amorphous HfO2 surface bearing 6.7 OH groups per nm², reaction Hf(NMe2)4 → HfC8H24N4(H)* (in which the surface's O-H bond parts, with what it took from the surface in brackets; Hf(NMe2)4 = tetrakis(dimethylamido)hafnium) at a full inhibitor layer of (dimethylamino)trimethylsilane (bound by SiMe3(NMe2) + H* → SiC3H9* + C2H7N; 2.5 per nm²), supercell area 1.19 nm², p_gas = 10 Pa by transition-state theory on rev-vdW-DF2//r2SCAN+rVV10 (remark: not checked against measurements; a product has no bond to the surface, and might desorb; one patch of a glass that a learned potential made; the product can fall back, so it assumes a further step that takes 1 s; with estimated vibrations) => log10 of net reaction events per site per second at 150 °C, disregarding competing reactions -16.1, log10 of net reaction events per site per second at 250 °C, disregarding competing reactions -17.0, log10 of net reaction events per site per second at 350 °C, disregarding competing reactions -17.6